DFT results

Stillinger-Weber (force field) run on MoW2S4Se2, nanosheet, isotropic in-plane strain of +2% finished: E(ε) − E(0) = 10.13 meV atom⁻¹, avg. in-plane σ2D (tension > 0) = 2.647 N/m
MACE-MPA-0 (machine-learned potential) run on ZrHfCaBaO6 (space group I-4), ε_biax = +1% in the (100) plane finished: E(ε) − E(0) = 2.703 meV atom⁻¹, mean biaxial stress (tension positive) = 2.995 GPa
MEAM (force field) run on titanium nitride, ε_biax = +2% in the (110) plane finished: E(ε) − E(0) = 14.79 meV atom⁻¹, mean biaxial stress (tension positive) = 11.98 GPa
rigid-ion Morse (force field) run on Ruddlesden-Popper barium orthostannate, ε_biax = +3% in the (110) plane finished: E(ε) − E(0) = 18.10 meV atom⁻¹, mean biaxial stress (tension positive) = 5.528 GPa
DFT-PBEsol run on InBAsP (space group Pmn2_1), ε_biax = -0.8% in the (001) plane finished: E(ε) − E(0) = 1.236 meV atom⁻¹, mean biaxial stress (tension positive) = -1.286 GPa
DFT-PBEsol run on ZrSn2PtSe8 (space group C2/m), +4.5% shear strain between [001] and [010] finished: E(ε) − E(0) = 2.170 meV atom⁻¹, shear stress τ = 0.615 GPa
CHGNet 0.3.0 (machine-learned potential) run on VGe3 (space group Pm-3n), uniaxial strain ∥ [111]: -0.75% finished: E(ε) − E(0) = -6.906 meV atom⁻¹, σ_uniaxial (tensile > 0) = 6.141 GPa
PBE+D3(BJ) run on AlGaAsSb (space group P3m1), ε_biax = +1.6% in the (0001) plane finished: E(ε) − E(0) = 5.599 meV atom⁻¹, mean biaxial stress (tension positive) = 2.130 GPa
rigid-ion Morse (force field) run on zircon (ZrSiO4), ε_biax = -0.75% in the (001) plane finished: E(ε) − E(0) = 2.189 meV atom⁻¹, mean biaxial stress (tension positive) = -4.341 GPa
rigid-ion Morse (force field) run on BaCu2O2 (space group I41/amd), -3% biaxial strain in the (100) plane finished: E(ε) − E(0) = 15.05 meV atom⁻¹, mean biaxial stress (tension positive) = -5.378 GPa
DFT (LDA) run on Cr3Si-type Nb3Sb, ε_biax = -3.6% in the (001) plane finished: E(ε) − E(0) = 62.50 meV atom⁻¹, mean biaxial stress (tension positive) = -16.72 GPa
PET-OMat-S (machine-learned potential) run on In5GaN6 (space group P3m1), +1.5% biaxial strain in the (0001) plane finished: E(ε) − E(0) = 5.184 meV atom⁻¹, mean biaxial stress (tension positive) = 3.484 GPa
DFT-r2SCAN run on SnSe2O6 (space group Pa-3), uniaxial ε_[001] = +1.5%, ε⊥ = 0 finished: E(ε) − E(0) = 0.266 meV atom⁻¹, σ_uniaxial (tensile > 0) = 0.828 GPa
MACE-MPA-0 (machine-learned potential) run on Ge2Sb2SeTe4 (space group Cm), ε_biax = +1.6% in the (001) plane finished: E(ε) − E(0) = 2.496 meV atom⁻¹, mean biaxial stress (tension positive) = 0.690 GPa
PET-OMat-S (machine-learned potential) run on Mo3WZrHf (space group R3m), ε_biax = -1.5% in the (0001) plane finished: E(ε) − E(0) = 7.772 meV atom⁻¹, mean biaxial stress (tension positive) = -4.662 GPa
r²SCAN+D3(BJ) run on indium nitride, under +2.25% shear between [11-20] and [0001] finished: E(ε) − E(0) = 1.232 meV atom⁻¹, shear stress τ = 1.134 GPa
DFT-PBE run on bismuth indate (space group Pnma), ε_biax = +2% in the (001) plane finished: E(ε) − E(0) = 6.588 meV atom⁻¹, mean biaxial stress (tension positive) = 3.817 GPa
MACE-MPA-0 (machine-learned potential) run on NiCo4Si10 (space group Immm), ε_biax = -1.6% in the (001) plane finished: E(ε) − E(0) = 7.459 meV atom⁻¹, mean biaxial stress (tension positive) = -5.910 GPa
DFT-PBEsol run on Li2HOCl (space group Pnma), ε_biax = +2.4% in the (001) plane finished: E(ε) − E(0) = 1.395 meV atom⁻¹, mean biaxial stress (tension positive) = 0.802 GPa
PBE+rVV10L run on 2H-tungsten ditelluride, ε_biax = -1.5% in the (0001) plane finished: E(ε) − E(0) = 5.659 meV atom⁻¹, mean biaxial stress (tension positive) = -2.417 GPa
DFT-r2SCAN run on NaHSO4 (space group P21/c), +2.4% shear strain between [100] and [010] finished: E(ε) − E(0) = 0.535 meV atom⁻¹, shear stress τ = 0.589 GPa
PBE+D3(BJ) run on Mo3NbS8 (space group P-6m2), ε_biax = +1.5% in the (0001) plane finished: E(ε) − E(0) = 5.961 meV atom⁻¹, mean biaxial stress (tension positive) = 3.814 GPa
SevenNet-l3i5 (machine-learned potential) run on PdBeF6 (space group R-3), ε_biax = -2.4% in the (0001) plane finished: E(ε) − E(0) = 3.312 meV atom⁻¹, mean biaxial stress (tension positive) = -2.202 GPa
rigid-ion Morse (force field) run on NiAs-type barium oxide, uniaxial ε_[1-100] = -2.4%, ε⊥ = 0 finished: E(ε) − E(0) = 2.913 meV atom⁻¹, σ_uniaxial (tensile > 0) = -1.867 GPa
DFT-PBEsol run on RuLiN (space group P6_3mc), ε_biax = +2.4% in the (0001) plane finished: E(ε) − E(0) = 19.05 meV atom⁻¹, mean biaxial stress (tension positive) = 10.07 GPa
MACE-MPA-0 (machine-learned potential) run on GeSi3O8 (space group C2), +0.5% biaxial strain in the (001) plane finished: E(ε) − E(0) = 0.137 meV atom⁻¹, mean biaxial stress (tension positive) = 0.280 GPa
DFT-PBEsol run on A-type yttrium oxide (space group P-3m1), ε_biax = -2% in the (10-10) plane finished: E(ε) − E(0) = 4.999 meV atom⁻¹, mean biaxial stress (tension positive) = -2.869 GPa
rigid-ion Morse (force field) run on NiMgO2 (space group C2/m), ε_biax = +0.75% in the (001) plane finished: E(ε) − E(0) = 1.152 meV atom⁻¹, mean biaxial stress (tension positive) = 2.558 GPa
MACE-MPA-0 (machine-learned potential) run on MnBaSb2 (space group I4/mmm), uniaxial strain ∥ [001]: -1.5% finished: E(ε) − E(0) = 0.994 meV atom⁻¹, σ_uniaxial (tensile > 0) = -0.669 GPa
DFT-PBEsol run on Zn3Be2S3Se2 (space group R3m), ε_biax = -1.5% in the (0001) plane finished: E(ε) − E(0) = 4.492 meV atom⁻¹, mean biaxial stress (tension positive) = -2.522 GPa
MACE-MPA-0 (machine-learned potential) run on cupric oxide, nanosheet, +2.4% in-plane uniaxial strain perpendicular to the shortest lattice vector (remark: doubtful) finished: E(ε) − E(0) = 4.782 meV atom⁻¹, in-plane uniaxial stress (+ tensile, − compressive) = 1.646 N/m
WC run on Pb2SSe (space group Pmm2), uniaxial strain ∥ [010]: -0.5% (remark: doubtful) finished: E(ε) − E(0) = 0.307 meV atom⁻¹, σ_uniaxial (tensile > 0) = -0.720 GPa